Compound & Symmetry & Method & Result \\
\hline
Ba8P4OF2 & I4/mmm & r2SCAN+rVV10 & energy above hull (E_hull) 53 meV per atom; cohesive energy (E_coh) 4.46 eV per atom; crystal density 4.73 g cm⁻³ \\
CaIrGa4 & Cmcm & r²SCAN & mean atomic volume 18 Å³/atom \\
YIr4In & F-43m & r²SCAN & free-carrier plasma frequency 3.43 eV; rms band velocity at the Fermi level 2.79 ×10⁵ m/s; ρ_0 × λ 12.4 ×10⁻¹⁶ Ω m² \\
IrAsTe & P21/c & r²SCAN & electron DOS effective mass 0.99 m_0; N_c at 300 K 2.5e+19 cm⁻³; ΔE to next CB 0.00 eV; hole effective mass m_h* 0.33 m_0; hole DOS effective mass 0.56 m_0; N_V (300 K) 1e+19 cm⁻³ \\
Ti3Ni2Zn & P4/mmm & r²SCAN & mean atomic volume 14 Å³/atom \\
YScHf2N4 & Imma & r²SCAN & wavelength of the dip in reflectivity 470 nm; R at the reflectance dip 1 % \\
Tl3InS3 & P21/m & r2SCAN+rVV10 & V_zz(In) 2.42 ×10²¹ V/m²; (V_xx − V_yy)/V_zz at the In site 0.87; In NQCC (absolute value) 45.2 MHz; In NQR frequency ν_NQR (highest line) 7.04 MHz \\
Ba2MgBiAs & Cmc21 & r2SCAN shifted to the HSE06 gap + spin-orbit coupling & static refractive index n(0) 3.17; ion-clamped dielectric constant 10.1; 589 nm refractive index 3.70; double refraction at long wavelengths 0.087; Δn(589 nm) 0.278; direct absorption edge (α = 1 μm⁻¹) 0.73 eV \\